A surface Al atom (bonded to 3 N, and to C of the adsorbate; 1.8 Å below the adsorbate-free surface's top heavy atom) beside intact adsorbed CO on AlN(0001) with 75% F coverage relative to the top-layer Al sites (coverage 1.00 per nm²) was studied in HSE06 ΔSCF on r²SCAN+rVV10 geometries (remark: its lab check passed, but had no case like this; the slab has an unscreened polarization field; the slab's own field lowers the top's lines by roughly 0.55 eV against the substrate's; a bond of the surface opens), where its core-level Al 2p3/2 binding-energy shift (relative to the substrate's own line) equals 0.49 eV.
A C-on-O substitution in m-zirconium dioxide (on the O site with 3 Zr neighbours at a mean 2.09 Å, net spin 1 μB at charge +1 and 0 μB at charge 0, in a metastable form at charge 0) was studied in r²SCAN + one-dimensional multiphonon theory with HSE06 coupling (remark: one charge is never the lowest (negative U); the host also self-traps holes; other routes probably dominate; such values missed their lab check badly, and real capture can be far faster), where its direct multiphonon capture cross-section at 300 K (hole capture at charge 0) equals 9.3e-23 cm².
Within rev-vdW-DF2, the band of the Co-S stretch of S bonded to C and three Co (mixed with the skeletal bend at S bonded to C and three Co; skeletal bend at Co bonded to 9 Co and S; the higher in wavenumber of 2 such; one mode per cell) at the reacting site after the step EtSH → SEt* + H* (EtSH dissociates at a bond to H) on Co(0001) with no preadsorbed species (0.8 nm² cell) (remark: not checked against measurements; the product may have lower forms) is found to have an infrared intensity (per cell, field normal to the surface) of 0.0 km/mol.
P on Mg's site in MgZnSe2 (P-4m2) (an ordered alloy) was studied in r²SCAN+rVV10, where its Bader charge of the P atom (defect charge +3) equals 0.55 e, its Bader charge of the P atom (defect charge +2) equals 0.49 e, its Bader charge of the P atom (defect charge +1) equals 0.49 e, its Bader charge of the P atom (defect charge 0) equals 0.22 e and its Bader charge of the P atom (defect charge -1) equals -0.13 e.
A Si atom (in a molecule with no bond to the surface; bonded to 3 O and C) of intact adsorbed (3-aminopropyl)triethoxysilane on hydroxylated α-Al2O3(0001) surface with 15.3 bridging OH groups per nm² (coverage 0.73 per nm²) was studied in r²SCAN ΔSCF on r²SCAN+rVV10 geometries (remark: its lab check passed, but had no case like this), where its core-level Si 2p3/2 binding energy (from the vacuum level of the adsorbate-free surface, calibrated to one measured line) equals 106.68 eV.
AlH(CH3)2 on Al-terminated NiAl(100) was studied in r²SCAN+rVV10//rev-vdW-DF2 (remark: the same calculation in rev-vdW-DF2 missed its lab check on binding energies; some starts fell apart, so it may be short-lived), where its harmonic free energy of adsorption at 10 Pa (200 °C) equals -1.09 eV, its harmonic free energy of adsorption at 10 Pa (300 °C) equals -0.81 eV and its harmonic free energy of adsorption at 10 Pa (400 °C) equals -0.55 eV.
Within G0W0@ωB97X-D3(BJ)//ωB97X-D3(BJ), gaseous CoCp(C2H4)2 (name: (cyclopentadienyl)bis(ethylene)cobalt) (remark: not checked against measurements) is found to have a binding energy of occupied level 7 (counted from the highest, with levels of like energy grouped) of 9.7 eV, a binding energy of occupied level 8 (counted from the highest, with levels of like energy grouped) of 10.4 eV, a binding energy of occupied level 9 (counted from the highest, with levels of like energy grouped) of 12.0 eV, a binding energy of occupied level 10 (counted from the highest, with levels of like energy grouped) of 12.8 eV, a binding energy of occupied level 11 (counted from the highest, with levels of like energy grouped) of 13.2 eV and a binding energy of occupied level 12 (counted from the highest, with levels of like energy grouped) of 13.6 eV.
Within RPBE//rev-vdW-DF2, the reaction AlH2(N(CH3)3)* → AlH(N(CH3)3)* + H* on Al-terminated D023-ZrAl3(110) is found to have an activation barrier from the adsorbed reactant of 0.36 eV.
Within rev-vdW-DF2//r²SCAN+rVV10, the etch step (*O)2SiF2 + HF(g) → (*O)SiF3 + *OH (HF breaking the Si-O back bond, with a neighbouring group of the surface as the proton's relay; once the site has reacted with 1 HF) on a-SiO2 with a free-OH surface coverage of 1.4 groups/nm² (at the Si that starts bonded to F at 1.58, F at 1.58, O at 1.59 and O at 1.61 Å, whose 1.61 Å bond breaks, 1.45 nm² cell) (remark: not checked against measurements; one patch of a glass that a learned potential made; one site of one small amorphous model; the surface is metastable, as it has a lower form) is found to have an adsorption energy before reaction (negative if bound) of -0.48 eV.
The band of the antisymmetric C-H stretch of CH3 bonded to three Mo (one mode per cell) at the reacting site after the step OMe* → O* + CH3* (earlier: OMe is adsorbed alone) on bare Mo(110) (1.1 nm² cell) was studied in r²SCAN+rVV10 (remark: the product may have lower forms), where its mean length of the stretching bonds equals 1.126 Å and its Cartesian force constant between the bond's two atoms (along the bond) equals 22.5 eV/Å².
Within collision-limit rate theory on r²SCAN-D4//ωB97X-D3(BJ), the gas-phase abstraction Ru(C2H5)Cp(CO)2 + Br → Ru(CH3CH)Cp(CO)2 + HBr (remark: not checked against measurements; no saddle was found, and the real rate may be far lower) is found to have a log10 of an upper bound on the rate constant in cm³ molecule⁻¹ s⁻¹ (100 °C, high-pressure limit) of -10.2, a log10 of an upper bound on the rate constant in cm³ molecule⁻¹ s⁻¹ (200 °C, high-pressure limit) of -9.8, a log10 of an upper bound on the rate constant in cm³ molecule⁻¹ s⁻¹ (300 °C, high-pressure limit) of -9.6 and a log10 of an upper bound on the rate constant in cm³ molecule⁻¹ s⁻¹ (400 °C, high-pressure limit) of -9.5.
hexafluoroacetylacetone (enol) adsorbed on hydroxylated monoclinic HfO2(001), with 7.6 bridging OH per nm² (coverage 0.95 per nm², reacted: split into C5HO2F6 (on Hf) and H (on O), 1 O-H bond opened) was studied in HSE06-D3//r²SCAN+rVV10 (remark: not checked against measurements; other products may be lower), where its reactive adsorption energy from the gas (negative if exothermic) equals -1.59 eV.
Within HISS, interstitial O near the interface of amorphous HfO2 on amorphous InGa3Zn2O8 (3.4 Å into the amorphous HfO2 from interface 2, bonded to 2 Hf + 1 O at charge +2, bonded to 3 Hf at charge -2) (remark: one site in one model; a metastable level in HSE06; includes a wider rearrangement of the stack; not converged with the cell's size; the same calculation in HSE06 missed its lab check) is found to have a transition level above valence band of amorphous InGa3Zn2O8 (+1/0) of 2.27 eV.
Within TASK on r²SCAN geometries, diamond (Fd-3m) with 1.56% of the C atoms replaced by Sn (2.8×10²¹ cm⁻³) (periodic array of neutral dopants, at the undoped r2SCAN lattice, no spin-orbit coupling) (remark: the same calculation in HSE06 missed its lab check; other states lie between the host-like edges) is found to have a calculated change in the band gap on doping (between the host-like band edges) of -0.545 eV.
the reaction Ir(EtCp)(chd)* → Ir(cyclo[C(CHCH3)CHCHCHCH])(chd)* + H* on Ir(211) precovered with 7.7 CO per nm² (1.82 nm² cell, chd: 1,3-cyclohexadiene) was studied in harmonic transition-state theory on r²SCAN+rVV10//rev-vdW-DF2 (remark: the same calculation in rev-vdW-DF2 missed its lab check on clean surfaces' barriers; the barrier may be far too high, as the path may not begin at the reactant's lowest pose; may be too fast, as any rise to the separated fragments isn't counted), where its log10 of the reaction probability per collision from the gas (300 °C, if the layer doesn't block it) equals 0.0.
Within RPBE//r²SCAN+rVV10, the removal of one surface atom as In(g) on clean In0.5Ga0.5As(110) surface (1.46 nm² cell) (remark: not checked against measurements; an upper bound; the alloy is an ordered stand-in) is found to have a removal energy (at the easiest site found, with any ligands taken from the surface) of 3.35 eV.
Within hybrid DFT (HSE06), a defect pair of an In-on-Ga substitution and a vacancy on the N sublattice in wurtzite gallium nitride (P63mc, No. 186) (charge 0, spin 1/2, about Cs symmetry, nucleus: Ga with 3 N at 1.95 Å, with the most spin) is found to have a quadrupole coupling eQVzz/h of ⁶⁹Ga of 24.6 MHz, a field-gradient asymmetry η of 0.54, a net spin on the atom (in its Voronoi cell) of 0.243 electrons, a net s spin on the atom (in its PAW sphere) of 0.064 electrons, a net p spin on the atom (in its PAW sphere) of 0.088 electrons and a net d spin on the atom (in its PAW sphere) of 0.006 electrons.
an isolated Pt adatom on monolayer WS2 under 1.5% biaxial tensile strain was studied in r²SCAN+rVV10 (remark: this method missed its lab check on barriers), where its hopping diffusion barrier in the easiest direction equals 0.643 eV.
Within DFT (r2SCAN), rock salt GaN with Be on 8.33% of the cation sites and Ti on 8.33% of the cation sites (stress-free, one quasi-random Ga40Be4Ti4N48 cell) (remark: the same calculation in HSE06 missed its lab check) is found to have a calculated band gap (counting any defect levels) of 1.81 eV.
S on O's site next to S on O's site in wurtzite ZnO (P63mc) (charge +1, spin 1/2, about Cs symmetry, nucleus: O with 4 Zn at 1.93 to 1.99 Å, 3.36 Å from the atom with the most spin, mean of 4 alike) was studied in r²SCAN on HSE06 geometries (remark: this charge is never the stable one; in a test radical the isotropic part was over 25% off the all-electron value), where its isotropic ¹⁷O hyperfine coupling a equals -1.76 MHz and its axial ¹⁷O hyperfine coupling b (A∥ = a + 2b) equals -2.66 MHz.
Within PBEsol on r²SCAN+rVV10 geometries, the Al(001)/P4mm-PbTiO3(001)/Al(001) junction in short circuit (16 cation planes thick, ending in TiO2 below and PbO above, fcc Al strained to fit the film, abrupt single-domain model, polarized away from the top interface) (remark: the same calculation in HSE06 missed its lab check; an electrode reconstructed; sensitive to the k-mesh; carriers spilled into the film in r2SCAN+rVV10, so barriers and fields reflect a pinned band edge, not the interface) is found to have an electron barrier (interface that the polarization points away from) of 0.20 eV, an electron barrier (interface that the polarization points toward) of -0.53 eV, a hole barrier (interface that the polarization points away from) of 1.40 eV and a hole barrier (interface that the polarization points toward) of 2.14 eV.
Within PBEsol on r²SCAN geometries, one impact of a neutral 50 eV Ar atom on freestanding graphene (incident along the normal, on a line that passes 1.10 Å from C at the top and 1.11 Å from C at the top, slab at 0 K) (remark: not checked against measurements; a longer run might end differently; one trajectory, not a mean) is found to have a lasting energy change (of the relaxed slab and whatever left it, at rest, over the untouched slab and the free projectile) of 8.13 eV.
The removal of one surface atom as GeF(g) on Ge(100)-(2×1), with one OH and one H on each dimer, and every OH on the same side of the row, after replacing 3.1 OH per nm² by F (1.28 nm² cell) was studied in RPBE//r²SCAN+rVV10 (remark: not checked against measurements; an upper bound), where its removal energy (at the easiest site found, with any ligands taken from the surface) equals 3.63 eV.
Within DFT (r2SCAN), a defect pair of a Mg-on-In substitution and a N-on-O substitution in c-indium(III) oxide (charge +2, C1 symmetry, local vibrational mode: the 2nd highest of 2, in a phonon gap) (remark: its lab check passed, but had no case like this; may lie within the host's longitudinal optical band) is found to have a harmonic wavenumber of 267 cm-1 and a harmonic wavenumber (²⁶Mg in place of ²⁴Mg at the defect's Mg) of 267 cm-1.
An ordered monolayer of the thiol C6H6S (R-SH → RS* + H*, R = phenyl, H* on a surface anion) on clean rutile TiO2(110) (3.49 molecules per nm², 2 per cell) was studied in optB88-vdW on rev-vdW-DF2 geometries (remark: not checked against measurements; sensitive to the slab's thickness; protons moved, so the layer isn't quite the equation's product), where its reaction energy per molecule (from the uncoated surface and the gas, negative if favourable) equals -1.25 eV.
Within harmonic transition-state theory on r²SCAN+rVV10//rev-vdW-DF2, cyclo[CH2CH2CH2CH2CH2]* + * → cyclo[CH2CH2CH2CH2CH]* + H* on Ti5Si3(0001) (Si/Ti-terminated) (remark: the same calculation in rev-vdW-DF2 missed its lab check on barriers; run without spin, with rev-vdW-DF2's change with spin added; the program warned about an electronic state) is found to have a log10 of the forward rate constant in s⁻¹ (200 °C) of 11.1, a log10 of the forward rate constant in s⁻¹ (300 °C) of 11.4, a log10 of the forward rate constant in s⁻¹ (400 °C) of 11.6, a log10 of the backward rate constant in s⁻¹ (300 °C, per site at unit coverages) of -6.9 and a log10 of the reaction probability per collision from the gas (300 °C) of -0.1.
Within rev-vdW-DF2, inward migration of nitrogen at the aluminum-terminated θ-CuAl2(001) surface (the most weakly bound atom of an adsorbed layer of 9.6 N atoms/nm² (7 per cell), with the others left on the surface, from its most stable site on the surface to that up to 2.15 Å deep) (remark: not checked against measurements; the layer reconstructs the surface, and other reconstructions may be lower; metastable, as a structure with another adatom moved lies lower; a whole plane shifted sideways, so it may depend on the slab's size; a lower route may have been missed; a lower minimum on the outer side makes the barrier from there higher; not the effective barrier, as the route passes a lower minimum that would trap the atom) is found to have an energy of the saddle point relative to the starting site (without zero-point energy) of 0.47 eV.
Within r²SCAN ΔSCF on r²SCAN+rVV10 geometries, an O atom (in CO; bonded to C) of reacted CO2 (split into O (on Al) and CO (on Al)) on bare (111)-oriented aluminum surface (coverage 0.91 per nm²) (remark: not checked against measurements; other products may be lower) is found to have a core-level O 1s binding-energy shift (relative to O bonded to C in gaseous CO2, after adding the adsorbate-free surface's work function) of -4.73 eV, an initial-state part of the O 1s shift (relative to O bonded to C in gaseous CO2, after adding the adsorbate-free surface's work function) of 0.41 eV and a final-state (screening) part of the O 1s shift (relative to O bonded to C in gaseous CO2, after adding the adsorbate-free surface's work function) of -5.14 eV.
the second transition state in the aqueous cleavage of the Si-Si bond of Si(SiH3)2F-SiH3 (a cluster model of silicon) by OH⁻ with N(CH3)4⁺ (3 further explicit waters, etchant at 1 mol/L, its parts already together, associative path; at this point: Si-Si breaks and H transfer) was studied in ωB97M-V/SMD//B3LYP-D4, where its Si-Si Wiberg bond order (bond to the leaving group) equals 0.07, its intrinsic atomic orbital charge on the central Si equals 1.10 e and its intrinsic atomic orbital charge on the leaving Si equals -0.28 e.
O diffusion along the coincidence interface of Ru(0001) with two sheets of graphene (matched at 13:16 surface cells, rotated by 13.9°, graphene strained by -1% and -1%) was studied in rev-vdW-DF2 (remark: the same calculation in r2SCAN missed its lab check; an idealized interface), where its segregation energy from its most stable site in bulk Ru (negative if bound) equals -2.80 eV.
Within ωB97M-V/SMD//B3LYP-D4, the aqueous reaction Si(NHSiH3)2(OH)-NHSiH3 + F⁻ + NH4⁺ (Si–N cleavage, silicon nitride cluster model) (3 further explicit waters, etchant at 1 mol/L, its parts already together, associative path) (remark: this method missed its lab check) is found to have a Gibbs energy of the first transition state relative to the separated reactants (Si-F forms, 25 °C) of 43.9 kJ/mol, a Gibbs energy of the first intermediate relative to the separated reactants (adduct, 25 °C) of 30.1 kJ/mol, a Gibbs energy of the second transition state relative to the separated reactants (H transfer, 25 °C) of 44.5 kJ/mol, a Gibbs energy of the second intermediate relative to the separated reactants (adduct, 25 °C) of 21.1 kJ/mol and a Gibbs energy of the third transition state relative to the separated reactants (Si-N breaks, 25 °C) of 23.7 kJ/mol.
Within r²SCAN+rVV10, perovskite SrZrO3 with 1 Ga for Zr and 1 F for O in 8 formula units (lowest arrangement found, stress-free, space group P1, pseudocubic axes a ≤ b ≤ c) (remark: not checked against measurements; includes local shifts around the defects) is found to have a mean polar displacement of Zr along a of 0.001 Å, a mean polar displacement of Zr along b of 0.006 Å and a mean polar displacement of Zr along c of 0.024 Å.